When the tantalum niobium germanide Ta3Nb2Ge (space group No. 65) is calculated with rev-vdW-DF2, the mean density of states in a window of roughly ±0.4 eV centred on EF is 0.787 states/eV per atom.
We ran r²SCAN on intermetallic HfNi4Au (space group No. 216) and found that its mean density of states in a window of roughly ±0.4 eV centred on EF is 0.675 states/eV per atom.
We ran r2SCAN+SOC on AuTeSe (space group P2/c) and found that its mean density of states in a window of roughly ±0.4 eV centred on EF is 0.305 states/eV per atom.
We ran HSE06+D3(BJ) on Hf3S5Te (space group P3m1) (remark: doubtful) and found that its mean density of states in a window of roughly ±0.4 eV centred on EF is 0.138 states/eV per atom.
We ran TM on Tl substituting for In in MgIn2Bi (space group P4/mmm) (1 in 16) and found that its mean density of states in a window of roughly ±0.4 eV centred on EF is 0.454 states/eV per atom.
We ran r2SCAN+SOC on intermetallic TiPtAg (space group No. 10) and found that its mean density of states in a window of roughly ±0.4 eV centred on EF is 0.780 states/eV per atom, its max. atomic spin moment ms is 0.806 μB and its largest magnitude of the atomic orbital moment μL is 0.023 μB.
We ran HSE on the niobium titanium oxide NbTi3O8 (space group No. 71) and found that its mean density of states in a window of roughly ±0.4 eV centred on EF is 0.400 states/eV per atom.
We ran optB88-vdW on TiZr2TaSe8 (space group C2/m) and found that its mean density of states in a window of roughly ±0.4 eV centred on EF is 0.391 states/eV per atom.
When the tin silicide Sn5Si (space group No. 36) is calculated with GGA-PBEsol, the mean density of states in a window of roughly ±0.4 eV centred on EF is 0.099 states/eV per atom and the mixing energy relative to Si and Sn in the Cmcm structure is 62.89 meV atom⁻¹.
We ran r²SCAN on intermetallic Sr2Pt4PdGa3 (space group No. 115) and found that its mean density of states in a window of roughly ±0.4 eV centred on EF is 0.426 states/eV per atom.
We ran GGA-PBEsol on Zn substituting for Cu (site 1 of 3) in Ag5Cu3 (space group P4mm) (1 in 12) and found that its mean density of states in a window of roughly ±0.4 eV centred on EF is 0.284 states/eV per atom.
We ran HSEsol on a neutral H interstitial in IrCo6Ni (space group P-6m2) (24-atom cell) (remark: doubtful: the run may have ended in a false, metastable or unconverged electronic or spin state) and found that its mean density of states in a window of roughly ±0.4 eV centred on EF is 0.280 states/eV per atom, its spin polarisation in the vicinity of the Fermi level is -28.90 %, its total spin moment per cell is 40.08 μB and its max. atomic spin moment ms is 2.131 μB.
We ran r²SCAN on intermetallic MgHfZrZn (space group No. 99) and found that its mean density of states in a window of roughly ±0.4 eV centred on EF is 0.674 states/eV per atom.
We ran GGA-PBEsol on neutral Ni(Al) in intermetallic NbCo3Ni3Al (space group No. 38) (calculated in a cell of 32 atoms) and found that its mean density of states in a window of roughly ±0.4 eV centred on EF is 1.065 states/eV per atom, its spin polarisation in the vicinity of the Fermi level is -34.30 %, its total spin moment per cell is 11.89 μB and its max. atomic spin moment ms is 1.001 μB.
When Sb substituting for Se in Y4SiAs2Se (space group I-4m2) (1 in 8) is calculated with r2SCAN+SOC, the mean density of states in a window of roughly ±0.4 eV centred on EF is 0.212 states/eV per atom.
We ran rev-vdW-DF2 on Hf5Te8 (space group C2/m) and found that its mean density of states in a window of roughly ±0.4 eV centred on EF is 0.486 states/eV per atom.
When Pb(Pd) in δ-Pd2Al3 (Pb doping level: 8.33%) is calculated with HISS, the mean density of states in a window of roughly ±0.4 eV centred on EF is 0.157 states/eV per atom.
When the barium cobalt silicide BaCo2Si2 (space group No. 139) is calculated with HSE, the mean density of states in a window of roughly ±0.4 eV centred on EF is 0.210 states/eV per atom.
When neutral V(Ba) (18-fold site) in intermetallic Ba3Ag8Ga3 (space group No. 2) (calculated in a cell of 28 atoms) is calculated with HISS, the mean density of states in a window of roughly ±0.4 eV centred on EF is 0.368 states/eV per atom.
When Ni(Pt) in radium scandium platinum oxide Ra2ScPtO6 (space group No. 225) (1 of 4 replaced) is calculated with GGA-PBEsol (remark: doubtful: the cells may be in different spin or electronic states, so their differences needn't come from the stated change), the mean density of states in a window of roughly ±0.4 eV centred on EF is 0.559 states/eV per atom.
We ran AM05 on intermetallic Ca3Cu2Ga9 (space group No. 12) and found that its mean density of states in a window of roughly ±0.4 eV centred on EF is 0.266 states/eV per atom.
We ran GGA-PBEsol on Ni substituting for Cu in Hf2CuAs4 (space group P-4m2) (1 in 4) and found that its mean density of states in a window of roughly ±0.4 eV centred on EF is 0.259 states/eV per atom.
We ran SOGGA11 on intermetallic Mo4Pt3Ag (space group No. 35) and found that its mean density of states in a window of roughly ±0.4 eV centred on EF is 0.680 states/eV per atom.
When Be(Ni) in nickel aluminum oxide NiAl2O4 (space group No. 141) (1 of 4 replaced) is calculated with LDA+U, the mean density of states in a window of roughly ±0.4 eV centred on EF is 0.166 states/eV per atom, the spin polarisation in the vicinity of the Fermi level is -100 %, the total spin moment per cell is 6 μB and the max. atomic spin moment ms is 1.744 μB.